Formula & Symmetry & Method & Result \\
\hline
K$_2$MgCrF$_6$ & I4/mmm & DFT-r2SCAN & net magnetization 0.40 Bohr magnetons per atom \\
LiZn$_2$Mn$_3$O$_8$ & R3m & DFT-PBEsol & formation energy per atom -1.77 eV atom⁻¹ \\
WMo$_2$ & P$\bar{3}$m1 & DFT-r2SCAN & lattice parameter a 4.469 Å; c-axis lattice parameter 2.738 Å \\
MoP$_2$ (molybdenum diphosphide) & C2/m & DFT-PBE & formation energy per atom -0.53 eV atom⁻¹ \\